Simulation summary

Mg2Sn2As3P in C2, No. 5 was studied in a search for surface states (r²SCAN+rVV10) (remark: may differ on a face or cut of like energy), where its calculated extent of unoccupied surface states into the band gap equals 0.18 eV, its calculated extent of occupied surface states into the band gap equals 0.00 eV and its calculated combined extension of occupied and unoccupied surface states into the gap equals 0.18 eV.

Within a search for surface states (r²SCAN+rVV10), CuCd2GaTe4 in I-42m (remark: may differ on a face or cut of like energy) is found to have a calculated extent of unoccupied surface states into the band gap of 0.00 eV, a calculated extent of occupied surface states into the band gap of 0.00 eV and a calculated combined extension of occupied and unoccupied surface states into the gap of 0.00 eV.

Within a search for surface states (r²SCAN+rVV10), stannite Cu2CdSnTe4 (remark: a narrow gap among heavy atoms, without spin-orbit coupling) is found to have a calculated extent of unoccupied surface states into the band gap of 0.00 eV, a calculated extent of occupied surface states into the band gap of 0.00 eV and a calculated combined extension of occupied and unoccupied surface states into the gap of 0.00 eV.

Within a search for surface states (r²SCAN), SrDyCuSe3 in Pnma (remark: 4f levels left out) is found to have a calculated extent of unoccupied surface states into the band gap of 0.00 eV, a calculated extent of occupied surface states into the band gap of 0.65 eV and a calculated combined extension of occupied and unoccupied surface states into the gap of 0.65 eV.